First-principles data

MnGa [I4/mmm] by r²SCAN => modulus of the gallium nuclear quadrupole coupling e²Qq/h 29.0 MHz, highest ν_NQR(Ga) 14.5 MHz
LiPaNpO6 [P-31c] by r²SCAN => modulus of the oxygen nuclear quadrupole coupling e²Qq/h 1.78 MHz, highest ν_NQR(O) 0.502 MHz
ordered Mg0.4Hg0.2Zn0.4Se [I-4m2] by r2SCAN+rVV10 => modulus of the zinc nuclear quadrupole coupling e²Qq/h 3.90 MHz, highest ν_NQR(Zn) 1.15 MHz
BaCeCuTe3 [Cmcm] by r2SCAN+rVV10 => modulus of the copper nuclear quadrupole coupling e²Qq/h 5.36 MHz, highest ν_NQR(Cu) 2.69 MHz